Crystal, Space group, Theory, Result
BaNa₂O₆Si₂, P2₁, HSE06, "calculated smallest direct band-gap energy E_g,dir 6.07 eV; bandgap calculated with spin–orbit coupling (SOC) 6.07 eV"
iridium tin antimonide (Ir₂SnSb), P-6m2, r2SCAN+rVV10, shear modulus μ 71 GPa; Young's modulus of elasticity 188 GPa